Simulation summary

At the DFT-HSE06 level, ordered In$_{3}$Se$_{0.75}$S$_{0.25}$ (R-3m) shows a density of states within about 0.4 eV of the Fermi level of 0.327 states/eV per atom and an energy of mixing from In3Se and In3S in the R-3m structure of 2.344 meV/atom.